Calculated properties

formula	space group	method	crystallographic density Dx [g cm⁻³]	energy relative to competing phases [meV/atom]	cohesive energy per atom [eV atom⁻¹]
cadmium zinc tin antimonide CdZnSn₂Sb₄	I4̄, no. 82	r2SCAN+rVV10	5.73	4	2.70